r2SCAN meta-GGA run on PtTa2S3Se3 (P3m1) finished: D(E) averaged from about 0.2 eV below to about 0.2 eV above EF = 0.428 states/eV per atom
PET-OMat-S (machine-learned potential) run on PdPtSi2 (Pmc21) finished: V/N = 15.2 Å^3/atom